Computed values

compound, symmetry, system, method, remark, result, experimental value
manganese phosphide MnP, Pnma, "(100) surface, thickness t = 10.4 Å", DFT-LDA, doubtful, surface energy 3.1 J/m2, -
PbSi3C4, P3m1, "(11-20) surface, 8.1 Å film", HSEsol, -, electron affinity 3.9 eV, -
Ni2GeSi, P21, "(100) surface, 9.3 Å film", DFT (PBEsol), doubtful: it includes the strain energy of another functional's geometry, surface energy 0.9 J/m2, -
ordered PbS0.5Se0.5(11-20) slab, R-3m, thickness t = 4.3 Å, DFT-LDA, -, ionization potential 4.9 eV, -
MoReS4, C2/m, -, r²SCAN+rVV10, -, density of states within about 0.4 eV of the Fermi level 0.395 states/eV per atom, -
Al3As2P(100) slab, I-4m2, thickness t = 3.9 Å, PET-OMat-S (machine-learned potential), -, surface energy 0.6 J/m2, -
antifluorite Mg2Sn(111) slab, Fm-3m, thickness t = 15.7 Å, DFT (PBE), -, electron affinity 3.2 eV, -
Ge2Si4VW2, Fmmm, -, DFT (PBE), -, elastic Debye temperature 558.9 K, -
Cd4S3Se2Zn, Imm2, -, DFT-LDA, without LO-TO splitting, highest zone-center phonon 320 cm-1, -
intermetallic MnNiAl2(110) slab, P4/mmm, thickness t = 5.9 Å, r2SCAN meta-GGA, -, density of states within about 0.2 eV of the Fermi level 0.432 states/eV per atom; spin polarisation near the Fermi level -42.70 %; largest spin moment on one atom 3.887 μB, -
intermetallic PdNi, Pmmn, -, EAM (force field), -, volume 13 Å³/atom, -
HfO4Si, I41/amd, -, PBEsol0, -, theoretical band gap 7.9 eV, HfO4Si (amorphous): band gap = 6.0 eV